orthorhombic AuFr4Br3 (space group Cmmm, no. 65) by DFT (r2SCAN) => electron band mass 0.56 m_0
BaAuGe3 (space group I4mm) by DFT (r2SCAN) => E_f -0.48 eV atom⁻¹